First-principles data

| crystal | case | method | remark | result |
|---|---|---|---|---|
| bare Ru(0001) | surface Ru atom (bonded to 9 Ru, and to 2 C of the adsorbate; 0.1 Å above the adsorbate-free surface's top heavy atom) beside the adsorbed product of the step Cu(acac)2 → Cu(acac)* + acac*, coverage 0.99 per nm² | PBEsol ΔSCF on r2SCAN+rVV10 geometries | its lab check passed, but had no case like this; the product may have lower forms | Ru 3d5/2 core-level binding energy relative to EF (calibrated against one experimental peak) 279.74 eV; Ru 3d5/2 BE shift from the substrate signal -0.25 eV |
| clean (110) surface of RuAl | surface Ru atom (bonded to 6 Al and 4 Ru, and to Si and Cl of the adsorbate; 0.2 Å above the adsorbate-free surface's top heavy atom; one of 2 alike) beside reacted SiMe2Cl2 (split into C2H6Si (on Ru) and 2 × Cl (on Al and Ru)), adsorbed at a surface density of 1.00 × 10¹⁴ per cm² | RPBE ΔSCF on r2SCAN+rVV10 geometries | its lab check passed, but had no case like this; its calibration, in a metal, may not carry over; other products may be lower | Ru 3d5/2 core-level binding energy relative to EF (calibrated against one experimental peak) 278.98 eV |